formula & space group & case & theory & remark & result \\
\hline
a-InGaZnO₄ obtained at a quenching rate of 3 K ps⁻¹ & - & Zn atom (bonded to 4 O; 3.06 Å from the defect) at an O vacancy holding one H (charge -1; as H on metal; the missing O was bonded to 1 Ga and 3 Zn; nearest metals Zn at 2.0 Å, Ga at 2.0 Å, In at 2.1 Å, Zn at 2.8 Å and Ga at 2.9 Å) & HSE06 on r2SCAN geometries & such values missed their lab check; a learned potential made the glass; metals trap two of the electrons, and in HSE06 such forms are almost never as stable as charge +1 & QCC C_Q for Zn-67 17.2 MHz \\
α-quartz SiO2(0001) with 9.7 geminal silanols per nm² & - & etch step (*O)2Si(OH)2 + H3PO4(g) → (*O)Si(OH)2(OPO(OH)2) + *OH (H3PO4 breaking the Si-O back bond), 1.44 nm² cell & r2SCAN+rVV10 & - & E_HOMO − E_vac of the slab before reaction -8.38 eV; E_LUMO − E_vac of the slab before reaction -1.92 eV; change in outward dipole moment per cell from the initial surface to the transition state 0.53 e Å \\
gas-phase dissociative electron attachment e⁻ + NEt → H2CN⁻ + CH3 & - & parent molecule: ethylnitrene & ωB97M-V//ωB97X-D3(BJ) & not checked against measurements & thermochemical onset at 0 K 0.48 eV \\
beta-silicon nitride & - & Pt substitutional on Si (Pt_{Si}), total spin moment of 0 μB in the 0 charge state and 1 μB in the -1 charge state & HISS & a lower electronic state was found; such values missed their lab check & ΔE_rel at q = 0, initial geometry q = -1 0.86 eV; electron–phonon coupling strength (Huang–Rhys factor) in charge state 0, from the geometry of charge state -1 27; energy of the effective phonon mode at charge 0, 1D configuration coordinate for the 0/-1 transition 26 meV; ΔE_rel at q = -1, initial geometry q = 0 0.87 eV; electron–phonon coupling strength (Huang–Rhys factor) in charge state -1, from the geometry of charge state 0 25; energy of the effective phonon mode at charge -1, 1D configuration coordinate for the 0/-1 transition 28 meV \\
formation of N(CH₃)₂* and SiF* from SiFN(CH₃)₂* on (101̄1)-oriented hexagonal MoSi₂ with a terminating Si layer & - & - & harmonic transition-state theory on rev-vdW-DF2 & this method missed its lab check on barriers; no saddle was found on the path & log10(k1/s⁻¹), forward step, T = 200 °C 8.1; log10(k1/s⁻¹), forward step, T = 300 °C 9.2; log10(k1/s⁻¹), forward step, T = 400 °C 10.0; log10 of the reverse reaction rate per site in s⁻¹ at unit coverages and 300 °C 9.0 \\
clean (110) facet of Mo & - & reaction OctPO3H2 → C8H18O3P* + H* (by C-H scission; OctPO3H2 = octylphosphonic acid), cell footprint 1.54 nm² & RPBE//r2SCAN+rVV10 & not checked against measurements & E(adsorbed products) − E(separated reactants) 0.04 eV \\
cobalt on the Ru sublattice at the Σ3 (112)[11̄0] symmetric tilt grain boundary in RuAl with the CsCl structure & - & solute coverage 4.59 atoms/nm² & GGA-PBEsol & the solute changed the boundary's structure & moment on the Co solute atom 1.05 μ_B \\
gas-phase dissociative electron attachment e⁻ + c-C4F8O → C4F7O (SMILES F[C]1OC(F)(F)C(F)(F)C1(F)F) + F⁻ & - & parent molecule: octafluorotetrahydrofuran & PBE0-D3(BJ)//ωB97X-D3(BJ) & not checked against measurements & thermochemical onset at 0 K 1.79 eV \\
polar Pca2₁ Hf₀.₅Zr₀.₅O₂ containing Mg on 3.12% of cation sites together with compensating O-site vacancies on 1.56% of O sites & - & single-domain (111) epitaxial film at +2% in-plane biaxial strain, single Zr₁₆Hf₁₅MgO₆₃ SQS, 1 ∥ long axis, 3 ∥ polarization defined relative to the fluorite phase & GGA-PBEsol & not checked against measurements & clamped-film piezoelectric coefficient d33,f along the film normal 0.59 pm/V \\
uncovered (111) face of copper & - & surface Cu atom (bonded to 9 Cu, and to Cl and Mo of the adsorbate; 0.1 Å above the adsorbate-free surface's top heavy atom; one of 2 alike) beside the adsorbed product of the step MoCl5 → MoCl4* + Cl*, areal coverage of 1.14 per square nanometer & r2SCAN+rVV10 & the product may have lower forms & lower end of the Cu–Cu bond-length range 2.50 Å; max. Cu-Cu bond distance 2.59 Å; r(Cu_surf–Cl_ads) 2.36 Å; r(Cu_surf–Mo_ads) 2.94 Å \\
Ru(0001), with a quarter layer of O in hcp hollows (2×2) & - & O atom (bonded to C) of intact adsorbed CO2, coverage 0.99 per nm² & r2SCAN ΔSCF on r2SCAN+rVV10 geometries & - & O 1s binding energy (referenced to the Fermi level, calibrated to one measured line) 534.20 eV \\
bulk solid GeBr₄ & - & molecular crystal, space group P21/c, Z = 4 in the primitive cell & rev-vdW-DF2 & this method missed its lab check on differences between like compounds; probably too high, as the crystal has no thermal expansion or disorder & ΔS_subl (T = 298 K, P = 1 bar) 157 J/(mol K) \\
monoclinic HfO2 & P21/c & F on O's site next to a vacancy of O, on the O site with 4 Hf neighbours at a mean 2.20 Å and the O site with 3 Hf neighbours at a mean 2.08 Å, net spin 1 μB at charge 0 and 0 μB at charge -1 & HISS + one-dimensional multiphonon theory with HSE06 coupling & near or past the s-wave limit, so it only shows fast capture; such values missed their lab check badly, and real capture can be far faster & direct non-radiative multiphonon capture cross-section for electrons at 300 K, defect initially in charge state 0 1.3e-14 cm² \\
pyridine adsorbed on hydroxylated wurtzite ZnO(0001), with 5.6 bridging OH per nm² & - & molecularly adsorbed at 0.92 per nm² & ωB97M-V//r2SCAN+rVV10 & not checked against measurements; the slab has an unscreened polarization field; a bond of the surface opens & electronic adsorption energy ΔE_ads, exothermic negative -0.84 eV \\
amorphous oxide of In and Zn in the atomic ratio 1:3 & - & Zn atom (neighbours O at 1.97, 1.97 and 2.07 Å; H at 1.61 Å; nearest metal Zn at 2.63 Å; 1.61 Å from the defect) at interstitial H (charge -1; as H on metal; nearest metals Zn at 1.6 Å, Zn at 1.7 Å, In at 2.7 Å, Zn at 2.7 Å and In at 2.8 Å) & LAK ΔSCF on r2SCAN geometries & not checked against measurements; a learned potential made the glass; usually not the lowest form at this charge; without the cell's charged background, about 0.2 eV higher per unit of positive charge & Zn 2p XPS binding energy shift vs. the mean over Zn atoms in the defect-free film 0.31 eV \\
uncovered (111) face of rhodium & - & surface Rh atom (bonded to 9 Rh, and to Cl and Nb of the adsorbate; 0.2 Å above the adsorbate-free surface's top heavy atom; one of 2 alike) beside intact adsorbed NbCl5, areal coverage of 1.01 per square nanometer & r2SCAN ΔSCF on r2SCAN+rVV10 geometries & its lab check passed, but had no case like this; at best metastable, as a reacted form is lower & Rh 3d5/2 binding energy (referenced to the Fermi level, calibrated to one measured line) 307.03 eV; Rh 3d5/2 BE shift from the substrate signal -0.19 eV; ΔBE_initial(Rh 3d5/2) vs. substrate peak -0.31 eV; final-state term of ΔEB(Rh 3d5/2) relative to the substrate peak 0.12 eV \\